Within CHGNet 0.3.0 (machine-learned potential), a sheet of MoReS4 is found to have a lowest zone-centre optic mode frequency (negative when imaginary) of 116.0 cm⁻¹.
K₃SI in R3 was studied in r²SCAN+D4, where its lowest zone-centre optic mode frequency (negative when imaginary) equals 34.06 cm⁻¹, its mean high-frequency relative permittivity equals 2.708 and its zero-frequency electronic refractive index (directional average) equals 1.645.
Within GFN1-xTB (tight binding), Ge₃Si in C2/m (-0.8% biaxial strain parallel to (100)) is found to have a lowest zone-centre optic mode frequency (negative when imaginary) of 63.97 cm⁻¹.
1T-HfSe₂ (-1.5% biaxial strain parallel to (0001)) was studied in rev-vdW-DF2, where its lowest zone-centre optic mode frequency (negative when imaginary) equals 97.27 cm⁻¹.